Simulation summary

CaMgAsO4F (C2/c), Bi substituting for Ca, 1 in 4; HSE06 hybrid DFT; unit-cell edge length a: 6.754 Å; unit cell dimension b: 8.974 Å; c-axis lattice parameter: 7.269 Å; average bond length at the dopant site (7 nearest neighbors): 2.617 Å; volumetric strain based on volume per atom: 2.954 %
Y3Cu2 (Cmmm); r2SCAN meta-GGA; unit-cell edge length a: 4.481 Å; unit cell dimension b: 14.10 Å; c-axis lattice parameter: 3.830 Å; calculated density: 5.405 g/cm3; average nearest-neighbor distance: 2.748 Å; closest atom–atom distance: 2.594 Å
Ta8Nb (I4/mmm); r2SCAN meta-GGA; unit-cell edge length a: 9.915 Å; c-axis lattice parameter: 3.306 Å; calculated density: 15.74 g/cm3; average nearest-neighbor distance: 2.857 Å; closest atom–atom distance: 2.855 Å
Re6Cl17F (Cm); r2SCAN+rVV10; unit-cell edge length a: 14.45 Å; unit cell dimension b: 10.18 Å; c-axis lattice parameter: 8.991 Å
ordered In0.375Ga0.25Al0.375P (Pm); HSE06 hybrid DFT; unit-cell edge length a: 6.890 Å; unit cell dimension b: 3.981 Å; c-axis lattice parameter: 13.23 Å; conventional unit cell angle β: 100.0 deg
Sr3TiFe2O9 (P-3m1), substitutional Ni impurity at the Fe site (Ni_{Fe}), 1 of 6 replaced; r2SCAN meta-GGA; unit-cell edge length a: 5.443 Å; c-axis lattice parameter: 6.657 Å; average bond length at the dopant site (6 nearest neighbors): 1.974 Å; volumetric strain based on volume per atom: -0.687 %
Ag3PSe4 (Pmn21), substitutional Al impurity at the P site (Al_{P}), 1 of 4 replaced; r2SCAN meta-GGA; unit-cell edge length a: 7.948 Å; unit cell dimension b: 7.370 Å; c-axis lattice parameter: 6.687 Å; average bond length at the dopant site (4 nearest neighbors): 2.376 Å; volumetric strain based on volume per atom: 0.431 %
La3GaO (C2/m); r2SCAN meta-GGA; unit-cell edge length a: 13.79 Å; unit cell dimension b: 4.420 Å; c-axis lattice parameter: 9.682 Å; calculated density: 5.725 g/cm3; average nearest-neighbor distance: 2.618 Å; conventional unit cell angle β: 98.90 deg
Rb2CdNiF6 (Fm-3m), substitutional Fe impurity at the Ni site (Fe_{Ni}), 1 of 4 replaced; r2SCAN meta-GGA (remark: not the ground state); unit-cell edge length a: 8.491 Å; average bond length at the dopant site (6 nearest neighbors): 2.035 Å; volumetric strain based on volume per atom: 1.016 %
NiAs-type AlP (P63/mmc), Fe substituting for Al, 1 in 18; r2SCAN meta-GGA; unit-cell edge length a: 3.591 Å; c-axis lattice parameter: 5.677 Å; average bond length at the dopant site (6 nearest neighbors): 2.500 Å; volumetric strain based on volume per atom: -0.493 %
ordered Ge0.4375Si0.5625 (Cm); r2SCAN meta-GGA; unit-cell edge length a: 6.780 Å; unit cell dimension b: 3.914 Å; c-axis lattice parameter: 25.65 Å
ordered Sr0.5Ca0.5Ag (P4/mmm); r2SCAN meta-GGA; unit-cell edge length a: 3.806 Å; c-axis lattice parameter: 7.521 Å; calculated density: 5.234 g/cm3; average nearest-neighbor distance: 3.225 Å; closest atom–atom distance: 3.161 Å